Computed values

Formula	Space group	System	Method	Remark	⁶⁹Ga isotropic hyperfine coupling [MHz]	Dipolar hyperfine coupling T(⁶⁹Ga) (A∥ = A_iso + 2T) [MHz]
wurtzite GaN	P63mc	interstitial Ag, charge +2, spin 1/2, about Cs symmetry, nucleus: Ga with 4 N at 1.90 to 1.95 Å, 1.9 Å from the atom with the most spin	PBEsol on HSE06 geometries	the isotropic part lacks core polarization	-56.6	-0.89